DFT results

Crystal & Symmetry & Method & Electronic permittivity & Ionic permittivity & Refractive index & Birefringence & Reflectance below the gap & Electronic polarisability [Å³ per formula unit] \\
\hline
Ba2Hf3S8 & C2/m & r²SCAN and r²SCAN+rVV10 & 5.65 & 11.8 & 2.38 & 0.266 & 0.166 & 50.7 \\